First-principles data

optB88-vdW//rev-vdW-DF2 run on surface reaction SiI2N(C(CH3)(NCH(CH3)2))(CH(CH3)2)(ads) → iPr-amd(ads) + SiI2(ads) on the Co/Si termination of CoSi2(110), iPr-amd: N,N'-diisopropylacetamidinate (remark: not checked against measurements; an adsorbate has partly split) finished: reaction energy for separately adsorbed reactants and products = -0.31 eV
r²SCAN+rVV10 run on Ge(111) with one H on each top Ge atom, etch step (*Ge)SiBr3 + Br(g) → *Ge• + SiBr4(g) (Br• breaking the last Si-Ge back bond, from the Si side), 1.25 nm² supercell (remark: not checked against measurements; without the halogen atom's spin-orbit coupling) finished: most favorable ΔEr among the sites examined, with reactants and products both at infinite separation = -1.05 eV
HSE06-D3(BJ)//r²SCAN+rVV10 run on amorphous SiO2 with 4.1 OH per nm², etch step (*O)SiF3 + HF(g) + NH3(g) → *OH + NH3(g) + SiF4(g) (HF breaking the last Si-O back bond, with NH3 as the proton's relay; once the site has reacted with 1 HF), at a site where one Si atom starts bonded to F at 1.56, F at 1.57, F at 1.57, O at 1.59 Å, 1.45 nm² cell (remark: not checked against measurements; one patch of a glass that a learned potential made; one site of one small amorphous model; the surface is metastable, as it has a lower form) finished: energy of reaction between the separated reactants and the separated products = 0.05 eV, most favorable ΔEr among the sites examined, with reactants and products both at infinite separation = -0.12 eV
rev-vdW-DF2 run on the reaction SiH2Cl2* → SiH2Cl* + Cl* on Si-terminated NbSi2(10-12) precovered with 13.7 Si per nm², 1.53 nm² cell (remark: not checked against measurements; the surface itself rearranges; the layer has a lower arrangement that the search missed) finished: reaction energy for separately adsorbed reactants and products = -0.93 eV
r²SCAN+rVV10//rev-vdW-DF2 run on reaction Ti(CH3)2Cp2* → Ti(cyclo[CCHCHCHCH])(CH3)2(Cp)* + H* on N/Ti-terminated TiN(100) (remark: this method puts whole depositions too far uphill) finished: reaction energy for separately adsorbed reactants and products = 0.03 eV
r²SCAN+rVV10//rev-vdW-DF2 run on CH2CCHC* → CHCCHC* + H* on Ir(100) (remark: not checked against measurements) finished: reaction energy for separately adsorbed reactants and products = -0.70 eV
RPBE//rev-vdW-DF2 run on NH3* → NH2* + H* on the Al-terminated Ni2Al3(10-11) surface (remark: not checked against measurements) finished: reaction energy for separately adsorbed reactants and products = -0.89 eV
optB88-vdW//rev-vdW-DF2 run on SiHOCH(CH3)2* dissociation into CH3CH(CH3)O* and SiH* on the Si/Ti-terminated Ti5Si3(0001) surface (remark: not checked against measurements; the program warned about an electronic state) finished: reaction energy for separately adsorbed reactants and products = -0.96 eV
r²SCAN+rVV10//rev-vdW-DF2 run on the reaction Al(CH3)(Cp)* → Al(CH3)* + (Cp)* on Al-terminated D023-ZrAl3(110) (remark: this method puts whole depositions too far uphill) finished: reaction energy for separately adsorbed reactants and products = -0.31 eV
optB88-vdW//rev-vdW-DF2 run on BH2F* → BHF* + H* on Rh(100) (remark: not checked against measurements) finished: reaction energy for separately adsorbed reactants and products = -1.29 eV
optB88-vdW//rev-vdW-DF2 run on the reaction Mo(acac)* + O* → Mo* + CH3C(O)2CHC(CH3)O* on Mo(111), acac: acetylacetonate (remark: this method puts whole depositions too far uphill) finished: reaction energy for separately adsorbed reactants and products = 0.59 eV
rev-vdW-DF2 on r²SCAN+rVV10 geometries run on In2O3 (amorphous), reaction In-O + CH3OH → In-OCH3 + H-O of one molecule with one In-O bond, single typical site: bond length 2.05 Å, In under attack with 6 O neighbors, departing O with 3 In neighbors and angles to the bond of 102° and 130° (remark: the same calculation in r2SCAN+rVV10 missed its lab check on reaction energies; a learned potential made the glass; other bonds change too; the search is unsure in glasses with a metal; the molecule falls apart with no barrier; the attacked bond doesn't fully break; includes a lasting rearrangement of the glass) finished: overall reaction energy from the free gas molecule and guest-free glass to the product (negative if downhill) = 3.53 eV
r²SCAN+rVV10 run on adsorbate-free monoclinic ZrO2(-111), reaction SiCl3* → SiCl2* + Cl* (further dissociation; following Si2Cl6 → SiCl3* + SiCl3*; the grafted Si is bonded to one O of the surface; SiCl3 = trichlorosilyl), 1.33 nm² supercell (remark: not checked against measurements) finished: E_rxn = -0.21 eV, reaction energy to the product at the most stable site found = -0.40 eV
r²SCAN+rVV10 run on hydroxylated monoclinic HfO2(-111) with 2.3 terminal OH, 2.3 bridging OH and 2.3 H2O per nm², reaction O-H* + AlMe3 → O-AlMe2* + CH4 (first ligand exchange), 1.31 nm² supercell (remark: not checked against measurements) finished: E(separated products) − E(separated reactants) = -3.05 eV, energy change from the separated reactants to the separated products, at the energetically preferred site found = -3.28 eV, reaction energy excluding product desorption (separated reactants to adsorbed products) = -3.35 eV, desorption energy of the gaseous product = 0.30 eV
rev-vdW-DF2 run on CH3C(CH2)CH3* → CH3C(CH)CH3* + H* on Ni(111) (remark: not checked against measurements) finished: reaction energy for separately adsorbed reactants and products = -0.02 eV
r²SCAN+rVV10//rev-vdW-DF2 run on the reaction cyclo[C(CH3)CH2CH2CH2CH]* → cyclo[C(CH3)CH2CH2CHCH]* + H* on Si-terminated HfSi(210) (axes b < c < a) (remark: not checked against measurements) finished: reaction energy for separately adsorbed reactants and products = 0.48 eV
r²SCAN+rVV10//rev-vdW-DF2 run on Ni(CH2CHCH2)2* → Ni(CH2CHCH2)* + CH2CHCH2* on Al-terminated NiAl(100) (remark: this method puts whole depositions too far uphill) finished: reaction energy for separately adsorbed reactants and products = -1.11 eV
RPBE//r²SCAN+rVV10 run on unpassivated clean InP(110) surface, reaction Bi (adatom) + P (top layer) → Bi (top layer) + P (adatom) (an adatom's exchange into the top layer), 1.47 nm² supercell (remark: not checked against measurements) finished: E_rxn = 0.75 eV, reaction energy to the product at the most stable site found = 0.58 eV
r²SCAN+rVV10//rev-vdW-DF2 run on loss of one H atom from adsorbed CH2CCHC to the Al/Ru-terminated RuAl(110) surface, leaving CHCCHC* and H* (remark: not checked against measurements; the slab's lower magnetic state isn't used) finished: reaction energy for separately adsorbed reactants and products = -0.48 eV
r²SCAN+rVV10 run on Si0.5Ge0.5(100)-(2×1), with one H on each dimer atom, etch step (*Ge)(*GeH)(*Si)SiH → the surface without it + SiH2(g) (SiH2 leaving, with its neighbour's H), at the Si that starts bonded to H at 1.49, Si at 2.36, Ge at 2.40 and Ge at 2.45 Å, whose 2.40 Å bond breaks, whose 2.36 Å bond breaks, whose 2.45 Å bond breaks, 1.22 nm² cell (remark: not checked against measurements; one random arrangement of the alloy) finished: reaction energy (to the separated products, at the best site found) = 5.94 eV
r²SCAN on r²SCAN+rVV10 geometries run on Si44O66 model of amorphous SiOₓ with x = 1.5, reaction Si-Si + HCl → Si-Cl + H-Si of one molecule with one Si-Si bond, a single Si–Si bond, 2.42 Å, chosen for a low product, whose attacked Si has 2 O and 2 Si nearest neighbours and whose leaving Si has 2 O and 2 Si at angles of 102°, 111° and 117° to it (remark: the same calculation in r2SCAN+rVV10 missed its lab check on reaction energies; the glass is a bond-switching model) finished: overall reaction energy from the free gas molecule and guest-free glass to the product (negative if downhill) = -0.88 eV
RPBE//r²SCAN+rVV10 run on otherwise H-covered Ge(001)-2×1, reaction I* + H* → HI(g) (recombinative desorption) at facing atoms of two dimer rows (Ge-I and Sn-H), 2.56 nm² cell (remark: not checked against measurements) finished: ΔE(ads. products), pre-desorption reaction energy = 1.87 eV
optB88-vdW//rev-vdW-DF2 run on reaction Al(Me-amd)I* → Al(Me-amd)* + I* on Al/Cu-terminated θ-CuAl2(101), Me-amd: N,N'-dimethylacetamidinate (remark: this method puts whole depositions too far uphill) finished: reaction energy for separately adsorbed reactants and products = 0.01 eV
optB88-vdW//rev-vdW-DF2 run on reaction Si3H8* → SiH3SiH2* + SiH3* on Si-terminated PtSi(011) (axes b < a < c) precovered with 6.3 Cl per nm², supercell area of 1.58 nm² (remark: not checked against measurements; the surface itself rearranges) finished: reaction energy for separately adsorbed reactants and products = 0.15 eV
optB88-vdW//rev-vdW-DF2 run on the reaction CCN* → CN* + C* on Pt(111) (remark: not checked against measurements) finished: reaction energy for separately adsorbed reactants and products = 0.45 eV
r²SCAN+rVV10//rev-vdW-DF2 run on reaction Hf(HN(CH3)2)(N(CH3)2)2N* → Hf(N(CH3)2)2N* + HN(CH3)2* on Hf/N-terminated HfN(100) (remark: this method puts whole depositions too far uphill) finished: reaction energy for separately adsorbed reactants and products = 0.14 eV
HSE06-D3(BJ)//r²SCAN+rVV10 run on Si(111) with all other surface sites terminated by H, reaction Br* + H* → HBr(g) (recombinative desorption) at two neighbouring top atoms (Si-Br and Si-H), cell area 1.15 nm² (remark: not checked against measurements) finished: ΔE_rxn (to separated products) = 3.31 eV, ΔE to the adsorbed products (before desorption) = 3.05 eV, desorption energy of the gas-phase product = 0.25 eV
RPBE//r²SCAN+rVV10 run on pristine bixbyite Y2O3(111) surface, ligand transfer O* + BBr3 → O-BBr2* + Br*, which hands Br to a top Y atom (originally bonded to 5 O), 1.94 nm² supercell (remark: not checked against measurements; the ligand ends on another atom) finished: ΔE_rxn (separated reactants → product, most favourable site found) = -3.05 eV
RPBE//r²SCAN+rVV10 run on Co(0001) with 4.8 Cl per nm² on its terrace, etch step *CoCl + *Cl → CoCl2(g) (the Co is an adatom, and takes Cl from the terrace), 0.84 nm² cell (remark: not checked against measurements) finished: reaction energy with the adsorbed products as the final state = 0.09 eV, reaction energy to the adsorbed product in its most stable configuration found = -0.05 eV
RPBE//rev-vdW-DF2 run on reaction Ti(CH3CH(CH3)O)3* → Ti(CH3CH(CH3)O)2* + CH3CH(CH3)O* on Si/Ti-terminated C54-TiSi2(131) (axes a < b < c) (remark: this method puts whole depositions too far uphill) finished: reaction energy for separately adsorbed reactants and products = 0.24 eV
HSE06-D3(BJ)//r²SCAN+rVV10 run on β-Si3N4(0001) functionalized with 6.0 NH2 and 6.0 NH per square nanometer, reaction N-SiH2(NHtBu)* + NH2 → N-SiH(NHtBu)* + NH3 (hydrogen abstraction by a radical; following N-H* + SiH2(NHtBu)2 → N-SiH2(NHtBu)* + tBuNH2; the grafted Si is bonded to one NH of the surface), cell area 1.50 nm² (remark: not checked against measurements) finished: net energy change from isolated reactants to isolated products = -0.86 eV, E_rxn at the preferred site among those considered (non-interacting reactants to non-interacting products) = -0.94 eV, energy change on going from infinitely separated reactants to surface-bound products, before any desorb = -1.15 eV, desorption energy of the gas-phase product = 0.29 eV
r²SCAN+rVV10//rev-vdW-DF2 run on dissociation of adsorbed CH3CH2OH into adsorbed CH3CHOH and H on F-precovered Ru(0001) (11.8 F atoms per nm²), supercell area of 1.02 nm² (remark: not checked against measurements; includes a transfer of charge that depends on the cell, and is probably overstated) finished: reaction energy for separately adsorbed reactants and products = 0.61 eV